First-principles data

| compound | space group | functional | remark | result |
|---|---|---|---|---|
| Ga4N3As | Pmm2 | r2SCAN meta-GGA | - | calculated density 6.015 g/cm³; nearest-neighbor distance averaged over all atoms 2.026 Å; lattice parameter along the a axis 3.371 Å; b-axis lattice constant 6.851 Å; cell length c 4.731 Å; average distance from the Ga site to its first coordination shell 1.999 Å |
| Al₂AuZr | P4/mmm | PET-OMAD-S (machine-learned potential) | without LO-TO splitting | highest optical phonon frequency at Γ 322 cm⁻¹ |